Computed values

Crystal & Functional & Remark & Result \\
\hline
SrF₂ (110) [Fm-3m] deposited on Pd (110) [Fm-3m] & r²SCAN+rVV10 & this method missed its lab check & normal component of the film's electronic dielectric tensor 2.18 \\
Sb on a GaSb (001) substrate & r2SCAN meta-GGA & - & interfacial energy 0.51 J/m^2 \\
MgEr on an O-terminated diamond (001) substrate & r2SCAN meta-GGA & - & interfacial energy -7.78 J/m^2 \\
P4/mmm Ba2Nb5O9(001) on Pnma Sr2Ge(001) & r²SCAN+rVV10 & - & shortest distance across the interface 2.43 angstrom; interface dipole potential step ΔV 0.78 eV \\
Ni₂Si on a c-BN (110) substrate & r2SCAN meta-GGA & - & interfacial energy 3.85 J/m^2 \\
Cu₃Au (111) in contact with PbWO₄ (101) & r²SCAN+rVV10 with HSE06 band edges & - & Schottky barrier to the conduction band 2.06 eV \\
film of NiB (111) [Cmcm] on ZnS (110) [F-43m] & r²SCAN+rVV10 with HSE06 band edges & this method failed a lab check: a barrier's change between two metals on one substrate & Schottky barrier to the conduction band 1.45 eV; Schottky barrier to the valence band 1.96 eV \\
Ir₂Si on a Si (001) substrate, with Zn segregated at the interface & r2SCAN meta-GGA & - & interfacial energy -0.04 J/m^2 \\
I-42m Cu2HgSiTe4(001) on Fddd Sc2S3(001) & r²SCAN+rVV10 & - & work per unit area to separate the interface into two free surfaces 0.48 J/m^2; shortest distance across the interface 2.23 angstrom; interface dipole potential step ΔV -0.15 eV \\
Bi₁₂GeO₂₀ (110) [I23]/RbGeI₃ (110) [Pm-3m] heterointerface & r²SCAN+rVV10 with HSE06 band edges & - & valence band offset Ev(film) − Ev(substrate) -2.09 eV \\
Ima2 Ca2Ga2O5(010) on Pca21 ZrO2(110) & r²SCAN+rVV10 & - & work per unit area to separate the interface into two free surfaces 2.01 J/m^2; shortest distance across the interface 1.88 angstrom; interface dipole potential step ΔV 0.47 eV \\
amorphous Er₀.₆Nb₀.₄O₁.₉/GaN insulator-semiconductor interface & r²SCAN with hybrid band edges & a learned potential made the glass; this method failed a lab check: barrier for electrons; 4f levels left out & ΔEc (insulator relative to the semiconductor) 1.147 eV \\
Immm Nb3B4(011) on R-3m CdCN2(01-12) & r²SCAN+rVV10 & this method failed a lab check: work of separation & work per unit area to separate the interface into two free surfaces 2.65 J/m^2 \\
Si₂N₂O (110) [Cmc2₁] deposited on Cu (100) [Fm-3m] & r²SCAN+rVV10 & an idealized interface; this method failed its lab check & relaxed-ion interfacial 1/C -1.4 m²/F; interface contribution to EOT (relaxed ions) -0.5 angstrom \\
I4/mmm Hf3Te2(001) on I4/mmm Ca4P2O(001) & r²SCAN+rVV10 & this method failed a lab check: work of separation & work per unit area to separate the interface into two free surfaces 0.48 J/m^2 \\
PdSb₂ (100) [Pa-3] deposited on TiN (100) [Fm-3m] & r²SCAN+rVV10 & - & work per unit area to separate the interface into two free surfaces 1.02 J/m^2; shortest distance across the interface 2.85 angstrom; junction contact potential 1.75 eV \\
GeTe (100) [Fm-3m]/AlSb (110) [F-43m] heterointerface & r²SCAN+rVV10 with HSE06 band edges & - & valence band offset Ev(film) − Ev(substrate) 0.42 eV; conduction band offset Ec(film) − Ec(substrate) -0.85 eV \\
LaInₓLu₁₋ₓO₃ (x = 0.75)–LaScₓIn₁₋ₓO₃ (x = 0.25) heterointerface, coherently strained to (001)-oriented LaSc₀.₂₅In₀.₇₅O₃ & a dielectric-dependent hybrid with spin–orbit coupling & - & valence band offset Ev(first layer) − Ev(second layer) 0.155 eV; computed band gap of the first layer 5.181 eV; computed band gap of the second layer 5.433 eV \\
Lu3Au on amorphous HfO2 & r2SCAN meta-GGA & a learned potential made the glass & separated-electrode WF 3.174 eV; W_sep (unrelaxed) 3.842 J/m^2 \\
LaP (100) [Fm-3m]/SrZrO₃ (010) [Pnma] heterointerface & r²SCAN+rVV10 with HSE06 band edges & - & valence band offset Ev(film) − Ev(substrate) 4.17 eV; conduction band offset Ec(film) − Ec(substrate) -1.06 eV \\
TiAl (101) [P4/mmm] deposited on In (101) [I4/mmm] & r²SCAN+rVV10 & - & work per unit area to separate the interface into two free surfaces 2.03 J/m^2; shortest distance across the interface 2.75 angstrom; junction contact potential 0.45 eV \\
P-31c Ti6O(10-10) on P63mc ZnO(10-10) & r²SCAN+rVV10 & this method failed a lab check: work of separation & work per unit area to separate the interface into two free surfaces 3.24 J/m^2 \\
Zn (10-10) contact to single-layer α-In₂Se₃ (octahedral In down) & r²SCAN+rVV10 with HSE06 band edges & this method failed a lab check: a barrier's change between two contacts, against spectra & Schottky barrier to the conduction band -0.543 eV; Schottky barrier to the valence band 2.081 eV \\
amorphous AlNdO₃/GaN insulator-semiconductor interface & dielectric-dependent PBE0 & a learned potential made the glass; 4f levels left out & computed Eg of the dielectric 6.086 eV \\
bilayer with HfNBr on top of PtSe₂ & r²SCAN+rVV10 & - & E_bind 13.63 meV/Å²; van der Waals gap 3.546 angstrom; potential step due to the interface dipole -0.109 eV \\
TiSe₂ contact to single-layer PdSe₂ & r²SCAN+rVV10 & - & Wad (unrelaxed) 0.271 J/m^2; equilibrium interlayer distance deq 3.172 angstrom; work function Φ of the contact 5.528 eV; sheet-induced vacuum level shift -0.186 eV \\
PdSn₄ on a 6H-SiC (0001) substrate & r²SCAN with HSE06 band edges & this method failed its lab check & Schottky barrier to the conduction band 1.14 eV; Schottky barrier to the valence band 1.77 eV \\
chlorine in platinum at 450 K & r2SCAN meta-GGA & - & minimum segregation energy -1.462 eV; misfit volume ΔV 4.835 Å3 \\
film of TaN (100) [Fm-3m] on Sc₄C₃ (100) [I-43d] & r²SCAN+rVV10 with HSE06 band edges & this method failed a lab check: a barrier's change between two metals on one substrate & Schottky barrier to the conduction band 0.81 eV; Schottky barrier to the valence band 0.16 eV \\
ZnSe₁₋ₓTeₓ (x = 0.4375)–MgSe heterointerface, coherently strained to (001)-oriented InP & HSE06 with spin–orbit coupling & - & conduction band offset Ec(second layer) − Ec(first layer) 0.215 eV; valence band offset Ev(first layer) − Ev(second layer) 1.424 eV; computed band gap of the first layer 1.885 eV; computed band gap of the second layer 3.524 eV \\
Sr₀.₅Pb₀.₅Zr₀.₇₅Sn₀.₂₅O₃–KNbO₃ heterointerface, coherently strained to (001)-oriented KNbO₃ & a dielectric-dependent hybrid with spin–orbit coupling & this method failed a lab check: barrier for electrons & conduction band offset Ec(second layer) − Ec(first layer) -1.890 eV \\
WSi₂ on an O-terminated diamond (001) substrate & r2SCAN meta-GGA & - & interfacial energy -1.55 J/m^2 \\